DFT results

HSE06 run on Mg3Sc3Pd2Au, film, in (10-10) orientation,, about 12 Å thick (on the ordered crystal's own axes), with Ca for the outermost Mg finished: calculated band gap = 0.00 eV
PET-OMat-S (machine-learned potential) run on Zr4Pt4SiGe3 (space group Pm) finished: shear modulus (Hill average) = 77.19 GPa, Young's modulus (Hill average) = 200.8 GPa, highest zone-centre vibration of the computed cell = 353.2 cm⁻¹, energy of mixing from ZrPtSi and ZrPtGe in the Pnma structure = -2.210 meV/atom, Poisson's ratio (Hill average) = 0.300, longitudinal speed of sound in a polycrystal = 4.914 km/s